PBE+D3(BJ) gives HfZrSe2Te2 (space group C2/m) (2 + 2 superlattice) an average bond length from Hf to its 6 closest atoms of 2.771 Å and an average bond length from Zr to its 6 closest atoms of 2.789 Å.
r²SCAN predicts that HfTiSiGe (space group Pm) has an average bond length from Hf to its 6 closest atoms of 2.730 Å.